When a water interstitial (H2O or 2 OH) in amorphous In-Ga-Zn oxide of atomic ratio In:Ga:Zn = 2:1:2 is calculated with HISS (remark: a learned potential made the glass; not checked against measurements, and a related check on crystals missed), the standard deviation of the dissociation energy into two hydroxyls over sites next to voids is 0.33 eV.